Simulation summary

DFT-r2SCAN predicts that a N interstitial defect in orthorhombic Mo2C [Pbcn] (alternative low-energy configuration, N coordinated to 6 Mo and 2 C, 2.07 Å from the closest Mo site of the defect-free lattice) has a shortest N-Mo interatomic distance of 2.09 Å and a shortest N-C interatomic distance of 2.53 Å.